Simulation summary

[LDA] Ta2Nb7 in C2/m, no. 12, (100) biaxial strain, ε = +2%: average DOS within approximately ±0.2 eV of the Fermi level = 1.456 states/eV per atom
[PBEsol] ScHfSnN in P-3m1, no. 164: compression modulus = 139 GPa
[r2SCAN+SOC] NaTlI2 in R3m, no. 160: E_f = -1.14 eV per atom
[rVV10] elemental selenium in R-3, no. 148: energy relative to the P3121 phase = 50.52 meV/atom
[HSE06] Zr2HfN3 in Immm, no. 71: average DOS within approximately ±0.2 eV of the Fermi level = 0.273 states/eV per atom
[PBEsol] lead diselenide in I4/mcm, no. 140, -0.75% [100] uniaxial strain: elastic strain energy = 0.163 meV/atom, axial stress under uniaxial loading (tensile positive) = -0.265 GPa
[rMS-RPBEl] indium orthoniobate in Pnc2, no. 30, +2.4% (001) biaxial strain, out-of-plane dimension fixed: theoretical band gap = 3.23 eV
[r²SCAN] AlInGa2O4F4 in Amm2, no. 38: atomic volume = 12.0 Å³/atom